Calculated properties

Compound	Space group	Method	ΔE_f [eV per atom]
Li32ScHf15N31	Cm, #8	r2SCAN	-1.32